Computed values

When TiN [Fm-3m, #225] (isotropic in-plane tensile strain, (111) orientation, out-of-plane lattice spacing optimized) is calculated with RPBE, the average biaxial true stress at 0.8% equibiaxial strain is 4.18 GPa, the average biaxial true stress at 2% equibiaxial strain is 9.98 GPa, the average biaxial true stress at 4% equibiaxial strain is 18.6 GPa, the average biaxial true stress at 6% equibiaxial strain is 26.2 GPa and the average biaxial true stress at 8% equibiaxial strain is 32.8 GPa. When wurtzite AlN with Mg on 8.33% of the cation sites and Hf on 8.33% of the cation sites (stress-free, one quasi-random Al40Mg4Hf4N48 cell, single domain) is calculated with HSE (remark: not checked against measurements), the elastic stiffness coefficient c11 (Voigt notation) is 357 GPa, the elastic stiffness coefficient c12 (Voigt notation) is 142 GPa, the elastic stiffness coefficient c13 (Voigt notation) is 117 GPa, the elastic stiffness coefficient c33 (Voigt notation) is 301 GPa and the elastic stiffness coefficient c44 (Voigt notation) is 111 GPa. When Mn solute at the Σ3 (111)[1-10] STGB in fcc Rh (one impurity atom per 0.75 nm²) is calculated with r²SCAN (remark: not checked against measurements; the host has moments that may be an artifact), the FS segregation energy with the solute in its most stable site on either fracture surface, substitutional site in bulk Rh as zero (negative = bound) is -0.27 eV. When the etch step (*C)3Si(OH) + HF(g) + HF(g) → (*C)2SiF(OH) + *CH + HF(g) (HF breaking the Si-C back bond, with a second HF as the proton's relay) on 4H-SiC(0001), with one OH on each top Si atom (0.98 nm² cell) is calculated with r2SCAN+rVV10 (remark: on the hexagonally stacked one of this polytype's two terraces), the ZPE correction to Ea (adsorbed state → TS) is -0.03 eV, the zero-point vibrational energy (ZPVE) contribution to the transition state energy relative to isolated reactants is 0.13 eV, the zero-point vibrational energy (ZPVE) correction to the coadsorption energy of the two unreacted molecules is 0.16 eV and the ZPVE term in ΔEr (sep. reactants → sep. products) is 0.11 eV. When an O atom (bonded to 1 In, 1 Ga and 1 Zn; 3.62 Å from the defect) at interstitial H (charge -1; as a hydroxyl; nearest metals Ga at 2.4 Å, In at 2.6 Å, Zn at 2.9 Å, Ga at 3.1 Å and Ga at 3.3 Å) in a-InGaZnO (In:Ga:Zn = 1:1:2) is calculated with r²SCAN (remark: not checked against measurements; a learned potential made the glass; metals trap two of the electrons, and in HSE06 such forms are almost never as stable as charge +1; includes a lasting rearrangement of the glass; without the cell's charged background, about 0.2 eV higher per unit of positive charge; with the core hole its sign may differ), the initial-state O 1s binding energy relative to the average for oxygen in the defect-free film is -0.33 eV and the ΔEB(O 1s, initial state) with respect to the same site in the defect-free cell is 0.08 eV. We ran harmonic transition-state theory on r2SCAN+rVV10//rev-vdW-DF2 on the reaction TiCl* → Ti* + Cl* on Si-terminated C54-TiSi2(111) precovered with 8.8 Si per nm² (1.36 nm² cell) (remark: the same calculation in rev-vdW-DF2 missed its lab check on clean surfaces' barriers) and found that its base-10 logarithm of the forward reaction rate constant in s⁻¹ at 200 °C is 0.7, its base-10 logarithm of the forward reaction rate constant in s⁻¹ at 300 °C is 2.7, its base-10 logarithm of the forward reaction rate constant in s⁻¹ at 400 °C is 4.1 and its log₁₀(k_−1/s⁻¹), reverse step, per site with θ = 1 for each reacting adsorbate, T = 300 °C is 10.0. When the gas-phase reaction CoCp(CO)(CNMe) → CoCp(CO) + CNMe (CNMe: methyl isocyanide) is calculated with PBE0-D3(BJ), the reactant Co-C distance to the leaving group is 1.763 Å, the total WMBO to the leaving ligand is 0.83, the relaxed force constant (1/compliance constant) of the scissile bond is 307 N/m, the Bader charge of the leaving ligand in the reactant is -0.05 e and the unrelaxed electronic dissociation energy is 161 kJ mol⁻¹. We ran HSE06 (relaxed in HSE06) on N-doped amorphous In-Zn-O (one N_O, In:Zn = 1:5) (O site with initial bond lengths O–Zn 1.96, 1.98, 2.00 Å and O–In 2.23 Å, Fermi level at the CBM, chemical potentials from ½N2 and ½O2) (remark: a learned potential made the glass; not checked against measurements, and a related check on crystals missed; one site in one model) and found that its E^f (q = +1) is 5.57 eV, its E^f (q = 0) is 4.63 eV and its E^f (q = -1) is 4.04 eV. When a Zn atom (bonded to 4 O; 2.60 Å from the defect) at an O vacancy holding two H (charge +2; as one H on metal and a hydroxyl; the missing O was bonded to 3 Ga; nearest metals Ga at 1.8 Å, Ga at 1.9 Å, Ga at 2.2 Å, Ga at 3.4 Å and Ga at 3.7 Å) in amorphous Ga-Zn-O with Ga:Zn = 5:1 is calculated with HSE06 on r2SCAN geometries (remark: such values missed their lab check; a learned potential made the glass), the ⁶⁷Zn C_Q is -26.2 MHz. We ran rev-vdW-DF2 on splitting of CH3CO* into co-products CH3* and CO* on the (10-11) face of ruthenium and found that its stretched C–C distance of the dissociating bond in the transition state is 2.03 Å, its TS imaginary mode frequency with a frozen slab (absolute value) is 417 cm-1, its transition-state net Bader charge of the adsorbate is -0.73 e and its zero-point energy correction to the forward activation energy is -0.09 eV. We ran r²SCAN on an O atom (bonded to 2 In and 1 Zn; 1.65 Å from the defect) at interstitial H (charge +1; as a hydroxyl; nearest metals Zn at 2.5 Å, In at 2.7 Å, In at 2.7 Å, In at 2.7 Å and Zn at 2.9 Å) in amorphous In-Ga-Zn oxide (In:Ga:Zn = 2:1:3) (remark: such values missed their lab check; a learned potential made the glass; includes a lasting rearrangement of the glass) and found that its NQCC C_Q for ¹⁷O is -3.87 MHz and its ηQ is 0.89. We ran r²SCAN on ZnO and found that its Zn self-force constant along the softest principal axis is 10.8 eV/Å², its intermediate principal value of the onsite force-constant tensor Φii of the zinc atom is 11.5 eV/Å² and its on-site spring constant k_max of zinc in the direction of greatest stiffness is 11.5 eV/Å². We ran RPBE on Al_4 on clean ZrN(100) (no chemical reaction with the support) (remark: the same calculation in r2SCAN+rVV10 missed its lab check) and found that its energy of the heaped or upright form less the flat-lying form is 0.76 eV. We ran RPBE//rev-vdW-DF2 on splitting of chemisorbed TaBr2 into adsorbed TaBr and a bromine adatom on Al-terminated Al3Ta(110) (remark: this method puts whole depositions too far uphill) and found that its reaction energy at infinite separation of the adsorbed species is 0.24 eV. We ran HSE on an O vacancy near the monoclinic-HfO2(001)/amorphous-SiO2 interface (2.5 Å into the monoclinic HfO2 from interface 1, total charge 0, reaction: among the atoms of the O vacancy + H2, a step that breaks Hf-H and forms Hf-H and Hf-H) (remark: one path at one site in one model; a more direct path may be much lower; a doubtful saddle; no saddle lies above both ends; the path dips below its end; the products have a lower arrangement; not checked against measurements) and found that its activation energy for the reverse reaction, Ea,r is 0.95 eV. When Ga adatom on free-standing 1H-WSe2 monolayer with a W monovacancy (adsorbed from above) is calculated with r2SCAN+rVV10, the Bader partial charge of gallium is 1.10 e, the Hirshfeld magnetic moment of Ga is 0.08 μ_B, the net spin moment is 3 μ_B and the shortest Ga-Se distance is 2.58 Å.